Within WC, a neutral Al-on-Ga antisite in GaAl3As4 (space group P2/m) (32-atom cell) is found to have a density of states N(E) averaged over approximately EF ± 0.4 eV of 0.302 states/eV per atom.
hexagonal Br1 N1 Ti2 (space group No. 187) (under -1% of biaxial strain in the (0001) plane (on the ordered crystal's own axes)) was studied in DFT-PBEsol, where its density of states N(E) averaged over approximately EF ± 0.4 eV equals 0.594 states/eV per atom.